First-principles data

1. gas-phase reaction ZnCl(SH) → ZnCl + SH: a collision-limit estimate on ωB97M-V//PBE0-D3(BJ) (remark: not checked against measurements) log10 of an upper bound on the high-pressure rate constant in s⁻¹ (200 °C) -21.5, log10 of an upper bound on the high-pressure rate constant in s⁻¹ (300 °C) -14.8, log10 of an upper bound on the high-pressure rate constant in s⁻¹ (400 °C) -10.1
2. the gas-phase reaction SnMe3(iPr) → SnMe3 + iPr: a collision-limit estimate on CCSD(T)//PBE0-D3(BJ) (remark: not checked against measurements) log10 of an upper bound on the high-pressure rate constant in s⁻¹ (200 °C) -9.9, log10 of an upper bound on the high-pressure rate constant in s⁻¹ (300 °C) -4.7, log10 of an upper bound on the high-pressure rate constant in s⁻¹ (400 °C) -1.1
3. the gas-phase reaction SiCl4 → SiCl3 + Cl: a collision-limit estimate on PBE0-D3(BJ) (remark: not checked against measurements) log10 of an upper bound on the high-pressure rate constant in s⁻¹ (200 °C) -31.1, log10 of an upper bound on the high-pressure rate constant in s⁻¹ (300 °C) -22.6, log10 of an upper bound on the high-pressure rate constant in s⁻¹ (400 °C) -16.6
4. gas-phase reaction Zr(NMe2)3(NEt2) → Zr(NMe2)2(NEt2) + NMe2: a collision-limit estimate on PBE0-D3(BJ) (remark: not checked against measurements) log10 of an upper bound on the high-pressure rate constant in s⁻¹ (200 °C) -19.3, log10 of an upper bound on the high-pressure rate constant in s⁻¹ (300 °C) -12.5, log10 of an upper bound on the high-pressure rate constant in s⁻¹ (400 °C) -7.7
5. the gas-phase reaction LaCp2(OSiMe3) → LaCp2 + OSiMe3: a collision-limit estimate on CCSD(T)//PBE0-D3(BJ) (remark: not checked against measurements; a large T1 diagnostic) log10 of an upper bound on the high-pressure rate constant in s⁻¹ (200 °C) -43.5, log10 of an upper bound on the high-pressure rate constant in s⁻¹ (300 °C) -32.7, log10 of an upper bound on the high-pressure rate constant in s⁻¹ (400 °C) -25.1
6. gas-phase reaction Mo(O)Et4 → Mo(O)Et3 + Et: a collision-limit estimate on ωB97M(2)//PBE0-D3(BJ) (remark: not checked against measurements) log10 of an upper bound on the high-pressure rate constant in s⁻¹ (200 °C) 4.9, log10 of an upper bound on the high-pressure rate constant in s⁻¹ (300 °C) 7.7, log10 of an upper bound on the high-pressure rate constant in s⁻¹ (400 °C) 9.7
7. gas-phase reaction WOF4 → WOF3 + F: a collision-limit estimate on CCSD(T)//PBE0-D3(BJ) (remark: not checked against measurements) log10 of an upper bound on the high-pressure rate constant in s⁻¹ (200 °C) -40.8, log10 of an upper bound on the high-pressure rate constant in s⁻¹ (300 °C) -30.5, log10 of an upper bound on the high-pressure rate constant in s⁻¹ (400 °C) -23.2
8. gas-phase reaction YCl3 → YCl2 + Cl: a collision-limit estimate on r2SCAN-D4//PBE0-D3(BJ) (remark: not checked against measurements) log10 of an upper bound on the high-pressure rate constant in s⁻¹ (200 °C) -40.0, log10 of an upper bound on the high-pressure rate constant in s⁻¹ (300 °C) -30.0, log10 of an upper bound on the high-pressure rate constant in s⁻¹ (400 °C) -23.0